First-principles data

Crystal; Symmetry; System; Theory; Result
Pt₂ZrS₂Te₄; P3m1; +1.5% biaxial strain in the (0001) plane; HISS; density of states within about 0.2 eV of the Fermi level 0.225 states/eV per atom
ZnTiSb; P4/nmm; -; DFT-r2SCAN; "density of states within about 0.2 eV of the Fermi level 0.856 states/eV per atom; Drude plasma energy (mean over directions) 4.081 eV; Drude plasma energy (in the basal plane) 4.372 eV; Drude plasma energy (along c) 3.424 eV; resistivity times mean free path, ρλ (mean over directions) 11.53 10⁻¹⁶ Ω m²; resistivity times mean free path, ρλ (in the basal plane) 10.43 10⁻¹⁶ Ω m²"
Pt₃HfMg₂; P4/mmm; -; DFT-PBEsol; "density of states within about 0.2 eV of the Fermi level 0.370 states/eV per atom; Drude plasma energy (mean over directions) 5.592 eV; Drude plasma energy (in the basal plane) 6.448 eV; Drude plasma energy (along c) 3.266 eV; resistivity times mean free path, ρλ (mean over directions) 12.48 10⁻¹⁶ Ω m²; resistivity times mean free path, ρλ (in the basal plane) 9.413 10⁻¹⁶ Ω m²"
HfZr3CN3; Pm-3m; -; DFT-PBEsol; "density of states within about 0.2 eV of the Fermi level 0.281 states/eV per atom; shear modulus (Hill average) 172.7 GPa; Young's modulus (Hill average) 426.2 GPa; elastic constant C11 582.7 GPa; elastic constant C12 109.2 GPa; elastic constant C44 139.5 GPa"
PtRh; Pmmn; -; rSCAN; "density of states within about 0.2 eV of the Fermi level 1.633 states/eV per atom; mean Fermi velocity 3.318 10⁵ m/s; energy relative to the P4/mmm structure -3.60 meV/atom"
SnAuPd₄; C2/m; -1.5% uniaxial strain along [001]; HSEsol; "density of states within about 0.2 eV of the Fermi level 0.296 states/eV per atom; energy relative to the unstrained cell 1.237 meV/atom; uniaxial stress, positive in tension -1.854 GPa"
Ag₃Zn₂Sr; P6/mmm; on the lattice of SrMg2Ag3; DFT-PBEsol; "density of states within about 0.2 eV of the Fermi level 0.319 states/eV per atom; Drude plasma energy (mean over directions) 6.049 eV; Drude plasma energy (in the basal plane) 5.094 eV; Drude plasma energy (along c) 7.608 eV; resistivity times mean free path, ρλ (mean over directions) 13.12 10⁻¹⁶ Ω m²; resistivity times mean free path, ρλ (in the basal plane) 16.94 10⁻¹⁶ Ω m²"
NiTiSi₂; P4/nmm; -; r2SCAN-L; density of states within about 0.2 eV of the Fermi level 0.748 states/eV per atom